rev-vdW-DF2 run on bare monoclinic HfO2(-111), band of the rock of CH3 bonded to N (the highest in wavenumber of 3 such; 2 modes per cell) at the reacting site after the step SiMe2(NMe2)2 → SiMe2(NMe2)* + NMe2*, 1.3 nm² cell (remark: not checked against measurements; the product may have lower forms) finished: infrared intensity per cell for polarization perpendicular to the surface = 21 km/mol